Q: What does DFT-HSE06 give for CuZn2GaSe4 (I-4)?
A: The computed least direct gap is 1.74 eV.